First-principles data

scheelite-type calcium molybdate, -2% biaxial strain in the (001) plane by GGA-PBEsol => static εr 11.8 [experimental value: unstrained CaMoO4 (I41/a): static permittivity = 9.5 (ceramic, microwave frequency, sintered with Y2O3-Li2O aid)]
Na5KH4F2 in Cmmm, orthorhombic by GGA-PBEsol => static εr 11.5